Simulation summary

crystal; case; method; remark; result
α-cristobalite SiO2(101) with 4.9 OCH3 per nm²; "reaction BuSH → SBu* + H* (by S-H scission, opening one of the surface's Si-O bonds; BuSH = butanethiol), 1.63 nm² cell"; optB88-vdW//r²SCAN+rVV10; r2SCAN+rVV10 missed its lab check on barriers; "activation barrier from the adsorbed state 1.90 eV; transition-state level, with the zero of energy at the separated reactants 1.28 eV"
H-capped silicon (100)-(2×1) surface, one H on each atom of the dimers; reaction Si-H* + SiH3(NSi2H6) → Si-SiH3* + disilazane, 1.18 nm² of surface per supercell; HSE06-D3(BJ)//r²SCAN+rVV10; r2SCAN+rVV10 missed its lab check on barriers; "activation barrier from the adsorbed state 1.50 eV; transition-state level, with the zero of energy at the separated reactants 0.86 eV"
bare (0001) surface of β-Si3N4; "etch step *NH2 + *NH → *N + NH3(g) (NH3 forming from NH2 and a neighbouring NH; once the site has reacted with 3 HF), periodic surface cell, 1.50 nm² in area"; HSE06-D3(BJ)//r²SCAN+rVV10; "not checked against measurements; the initial surface may have a lower form; the surface is metastable, as it has a lower form"; "reaction barrier 0.98 eV; reverse activation barrier relative to the adsorbed products 1.29 eV; overall barrier height with desorption, max(E_j − E_i) for state j after state i 2.54 eV"
otherwise clean Si0.5Ge0.5(001)-2×1, strained to the lattice of Si (−2.0%); "reaction GeH2* → GeH* + H* (decomposition of an adsorbed fragment; the group's H moves to a surface Si atom that is two bonds from its site) bridging the two atoms of one dimer (Si and Si), 2.36 nm² cell"; rev-vdW-DF2//r²SCAN+rVV10; "r2SCAN+rVV10 missed its lab check on barriers; one random arrangement of the alloy"; "energy barrier 0.66 eV; reverse activation energy 0.87 eV"